At the optB86b-vdW level, a neutral Si vacancy (V(Si)) in TaSiC2 in R3m, No. 160 (supercell of 28 atoms) shows a mean density of states in a window of roughly ±0.4 eV centred on EF of 0.277 states/eV per atom.